First-principles data

According to EAM (force field), orthorhombic AuNi₄ (#71) has a K_0 of 145 GPa.
At the PBEsol level, Mn2SnPb3 (Fmm2) (+2.4% biaxial strain in the (001) plane) shows a maximum first-shell bond length around manganese of 2.962 Å and a lattice strain perpendicular to the (001) planes of -1.090 %.